| crystal | symmetry | theory | centre wavenumber of the strongest Raman band [cm^-1] | strongest Raman peak area as % of total spectral area | scattering efficiency of the strongest Raman line [×10⁻⁹ per cm per sr] | total Raman scattering efficiency [×10⁻⁹ per cm per sr] | average ion-clamped dielectric constant | lab value |
|---|---|---|---|---|---|---|---|---|
| Mg4P6N12S | I-43m | r2SCAN | 714 | 59 | 63 | 110 | 3.69 | - |
| chalcopyrite silver aluminum selenide | - | r2SCAN | 174 | 56 | 1200 | 2100 | 6.11 | - |
| indium(III) selenide (In2Se3) | I41md | r2SCAN+rVV10 and r2SCAN | 168 | 58 | 1800 | 3100 | 5.26 | In2Se3 (phase not stated): electronic permittivity 9.53 |
| NH4NaSO4·2H2O | P212121 | r2SCAN+rVV10 and r2SCAN | 977 | 14 | 37 | 270 | 2.16 | - |